{"compound": "exit-channel complex of the protolysis SiF₂(NH₂)₂(g) + NH₃(g) → SiF(NH₂)₃(g) + HF(g)", "system": "S = 0", "method": "ωB97X-D3(BJ)", "S − S(separated reactants) at 298 K and 1 bar [J/(mol K)]": -133.7, "total Hirshfeld charge of the reactant 1 fragment [e]": -0.12}